Y4AlBi5 (I4/m); PET-OMAD-S (machine-learned potential); bulk elastic modulus 55 GPa
Ti5Zn2Al (#139); DFT (PBEsol); volume 15.5 Å3/atom
Cu2AuTe6 (P-31m); DFT (PBEsol); elastic tensor component C33 109.7 GPa; elastic tensor component C44 39.50 GPa; Hill-averaged Poisson ratio 0.315; polycrystalline longitudinal sound velocity 3.760 km s⁻¹; transverse sound velocity v_t of the polycrystalline aggregate 1.953 km s⁻¹; elastic Debye temperature θ_D 226.7 K
MgPb2Sn2Se5 (R3m); DFT (PBEsol); density of states N(E) averaged over approximately E_F ± 0.2 eV 0.022 states/eV per atom